Simulation summary

When Zr6N (P-31m) is calculated with r2SCAN meta-GGA, the compression modulus is 112 GPa.
We ran r2SCAN meta-GGA on Cu₅SiSb (P4/mmm) and found that its compression modulus is 124 GPa.